Computed values

| compound | system | theory | remark | Hirshfeld charge of the copper atom in the product [e] |
|---|---|---|---|---|
| gas-phase oxidative addition Cu(hfac) + NH3 → CuH(hfac)(NH2) | hfac: hexafluoroacetylacetonate | ωB97X-D3(BJ) | a species has a lower, rearranged form; a species is a high-lying triplet, not what would really form | 0.49 |